Q: What does ωB97M-V//r2SCAN+rVV10 give for the reaction ZrCl4 → ZrCl3* + Cl* on amorphous Si3N4 with 4.3 NH2 and 4.3 NH per nm² (1.16 nm² cell) (remark: r2SCAN+rVV10 missed its lab check on barriers; its edge-sharing tetrahedra may be unusually reactive; one patch of a glass that a learned potential made; the slab has a lower form)?
A: The E_a from the adsorbed state is 1.39 eV and the TS energy relative to separated reactants is -0.89 eV.

Q: What does r2SCAN+rVV10 give for the etch step (*Si)SiCl3 + *Si-Cl → *Si-*Si + SiCl4(g) (SiCl4 leaving, with a neighbour's Cl; once the site has reacted with 2 Cl2) on Si(100) 2×1 with both atoms of every dimer bearing one Cl (lateral cell area of 1.18 nm²) (remark: this method missed its lab check on barriers; includes the strain of a crowded layer)?
A: The barrier height is 0.42 eV, the reverse barrier from the adsorbed products is 1.09 eV and the overall barrier including desorption (largest rise from any state to a later one) is 0.42 eV.

Q: What does r2SCAN+rVV10 give for the reaction O-H* + SiMe3(NMe2) → O-SiMe3* + HNMe2 (SiMe3(NMe2) = (dimethylamino)trimethylsilane) on alpha-cristobalite SiO2(101) with 4.9 surface hydroxyls per nm² present as single silanols (lateral cell area: 1.63 nm²) (remark: this method missed its lab check on barriers)?
A: The E_a from the adsorbed state is 0.56 eV and the TS energy relative to separated reactants is -0.46 eV.

Task: estimate the HSE06-D3(BJ)//r2SCAN+rVV10 result for the ligand transfer O* + COF2 → O-COF* + F*, which hands F to a top Hf atom (originally bonded to 5 O) on bare amorphous HfO2 (1.19 nm² cell) (remark: not checked against measurements; one patch of a glass that a learned potential made).
Answer: intrinsic activation energy (relative to the adsorbed reactant) 0.09 eV, TS energy relative to separated reactants -2.06 eV and reverse activation barrier, E_a,rev 1.11 eV